Simulation summary

r2SCAN+rVV10 run on bismuth zinc oxide (Bi2ZnO4) [P4_2/mbc] finished: computed band gap = 2.5 eV
HSEsol run on Mg12Cd5GaSe6S12 [Cm] finished: computed band gap = 1.1 eV
DD-r2SCANH run on orthorhombic SiS2 [Ibam] finished: computed band gap = 4.8 eV
DFT-HSE06 run on magnesium tungsten nitride (Mg3WN4) [Pm] finished: computed band gap = 4.3 eV